Calculated properties

| compound | space group | theory | remark | excess enthalpy over a mechanical mixture of Pmmm ZrTiO$_4$ and Pmmm HfTiO$_4$ [meV per atom] |
|---|---|---|---|---|
| HfZrTi$_2$O$_8$ | Pmmm | HSE06 hybrid DFT | doubtful: it includes the strain energy of another functional's geometry | 0.295 |